When YSc6AlN8 (Fm-3m) is calculated with DFT-PBE, the ΔE_mix vs. Pm-3m Sc3AlN4 and Pm-3m YSc3N4 is -23.27 meV atom⁻¹.